- Ge1 H3 K1 (R3m, No. 160): r²SCAN atomic volume 18.7 Å^3/atom
- Ga3 Ti2 V3 (I4/m, No. 87): r²SCAN net magnetic moment μ 0.00 μ_B/atom
- Br1 In1 Te1 (Pnnm, No. 58): r2SCAN+rVV10 volumetric mass density 5.21 g/cm3, formation energy ΔE$_{cp}$ relative to the most competing phases -13 meV per atom, atomization energy per atom 2.90 eV/atom
- Br1 H3 I2 Sr3 (P4/nmm, No. 129): r2SCAN+rVV10 atomic volume 24.5 Å^3/atom
- Al5 Ni2 Sc1 (I4/mmm, No. 139): GGA-PBEsol ρ(300 K) 10.3 micro-ohm cm
- Ba1 Mg2 S3 (Cc, No. 9): r²SCAN maximum longitudinal thickness-mode coupling k_t² 2.6 %, maximum longitudinal piezoelectric strain coefficient 32.6 pC/N, max. longitudinal piezoelectric e coefficient 0.48 C/m², peak longitudinal piezo voltage constant g 330.8 mV m/N, piezoelectric d coefficient for hydrostatic loading 7.5 pC/N, highest shear piezoelectric constant d of any crystal cut 46.4 pC/N
- Ge1 O6 Te1 Zn1 (P312, No. 149): GGA-PBE volumetric mass density 5.90 g/cm3, formation energy ΔE$_{cp}$ relative to the most competing phases -1 meV per atom, atomization energy per atom 4.12 eV/atom
- Be2 Ge2 Hf1 (P$\bar{3}$m1, No. 164), element: Ge: PBEsol, harmonic PBEsol frequency of the lowest zone-center optical mode (imaginary given as negative) 106 cm^-1, GGA-PBEsol frequency of the top Gamma-point phonon excluding the LO shift 555 cm^-1, minimum phonon wavenumber over wave vectors that double the unit cell (DFT-PBEsol, negative when imaginary) -35 cm^-1, most negative imaginary-mode wavenumber calculated with the PBEsol functional (0 if none) -35 cm^-1, maximum phonon frequency (PBEsol) 574 cm^-1